At the DFT (r2SCAN) level, AlFeMn [#129] shows an average Bader volume per Mn atom of 14.8 Å3, an average Bader volume per Fe atom of 14.6 Å3 and an average Bader volume per Al atom of 10.8 Å3.

According to DFT (r2SCAN), La6RhIrPt2 [R3] has a stiffness matrix element C11 of 57.7 GPa, a stiffness matrix element C12 of 28.8 GPa, a stiffness matrix element C13 of 28.7 GPa, a stiffness matrix element C33 of 63.4 GPa, a stiffness matrix element C44 of 20.2 GPa and a stiffness matrix element C14 of -0.5 GPa.

At the DFT (r2SCAN) level, ErPtSn [P-62m] shows a σ_abs/V for a small spherical nanoparticle in water at λ = 400–700 nm of 13 μm²/μm³ and a σ_abs/V for a small spherical nanoparticle in water at λ = 700–1350 nm of 3.0 μm²/μm³.

According to DFT (r2SCAN), Ga3AuY2 [#156] has an Y 4d PDOS per atom integrated over occupied states of 2.1, a centre of gravity of the occupied Y 4d states with respect to the Fermi energy of -2.70 eV, an Au 5d PDOS per atom integrated over occupied states of 9.5, a centre of gravity of the occupied Au 5d states with respect to the Fermi energy of -5.32 eV, a Ga 4s PDOS per atom integrated over occupied states of 1.1 and a centre of gravity of the occupied Ga 4s states with respect to the Fermi energy of -6.97 eV.

At the DFT (r2SCAN) level, GaInZnSe2S2 [#1] shows an energy above the convex hull of 18 meV atom⁻¹, a cohesive energy per atom of 3.33 eV atom⁻¹ and a density ρ of 4.58 g cm⁻³.

According to r2SCAN with spin–orbit coupling, Ag2RbFrPo2 [#164] has a r2SCAN band gap with spin-orbit coupling of 0.00 eV.

According to r2SCAN+rVV10, AgLa6Te8 [#148] has a site-resolved magnetic moment (La) of 0.05 μ_B.

At the DFT (r2SCAN) level, Ga10Os3Tm2 [#127] shows a free-carrier plasma frequency of 1.34 eV, a Fermi-surface rms average of v_F of 2.46 ×10⁵ m/s, a ρ·λ of 75.2 ×10⁻¹⁶ Ω m², a minimum plasma frequency of 1.32 eV, a largest principal plasma frequency of 1.34 eV and a resistivity scaling figure of merit ρλ for the best axis of 74.0 ×10⁻¹⁶ Ω m².

At the DFT (r2SCAN) level, Ti3MoC3 [Cmcm] shows an E_form of -0.76 eV atom⁻¹.

According to DFT (r2SCAN), Ti6Ir7Al16 [Fm-3m] has an E_form of -0.84 eV atom⁻¹.

According to r2SCAN+rVV10, monoclinic potassium chlorostannate has a calculated smallest direct band-gap energy E_g,dir of 3.27 eV and a calculated electronic band gap E_g with SOC included of 3.26 eV.

At the DFT (r2SCAN) level, Ga2Ni3Ti [#164] shows an E_form of -0.48 eV atom⁻¹.

According to r2SCAN with spin–orbit coupling, C3H4N2S [#61] has a spin splitting ΔE_VB of 0.00 meV, a spin-splitting coefficient α_VB of 0.00 eV Å, a conduction band spin-splitting energy of 0.00 meV and a spin-splitting coefficient α for conduction electrons of 0.00 eV Å.

According to DFT (r2SCAN), Nb2Ni3Ir3 [Pmmm] has a reflectance at 450 nm of 62 %, a reflectance at 550 nm of 64 %, a reflectance at 633 nm of 64 % and a reflectance at 650 nm of 64 %.

According to r2SCAN+rVV10 shifted to the HSE06 gap, VAuCs2S4 [#70] has a calculated absorption onset relative to the band gap of 0.14 eV, a direct absorption onset at α = 10 μm⁻¹ of 2.53 eV, a direct absorption coefficient at 589 nm of 2.1 per μm and a limiting efficiency of a 0.5-micrometre-thick solar cell based on the direct absorption spectrum of 19.1 %.

According to DFT (r2SCAN), Pt4PdMo [#12] has an imaginary dielectric function ε_2 (interband only) at 0.5 eV of 138, an imaginary dielectric function ε_2 (interband only) at 0.75 eV of 79, an imaginary dielectric function ε_2 (interband only) at 1 eV of 64, an imaginary dielectric function ε_2 (interband only) at 1.25 eV of 55, an imaginary dielectric function ε_2 (interband only) at 1.5 eV of 50 and an imaginary dielectric function ε_2 (interband only) at 2 eV of 43.